Calculated properties

PBE run on Tl2Na2PBr (space group P4mm) finished: formation energy from the elements = -0.45 eV/atom
PBEsol run on Bi₃Sb₃SeS₂Te₆, isolated sheet, biaxially strained in plane by +0.8% (remark: doubtful) finished: electron affinity (EA) = 4.29 eV